First-principles data

compound, symmetry, system, functional, result
W3MoSe8, No. 187, -, rev-vdW-DF2, average volume per atom 20.6 Å^3/atom
Pb2SSe, No. 25, -, PET-MAD-S 1.6 (machine-learned potential), ΔE (vs. R-3m phase) 6.67 meV/atom
PtPdS4, -, "atomically thin sheet, -1.5% biaxial strain in its plane", PBE0@PBE, electron affinity (EA) 4.62 eV
CdZn2S3, No. 44, -0.5% biaxial strain in the (100) plane, HSE06@PBE, theoretical Eg 2.61 eV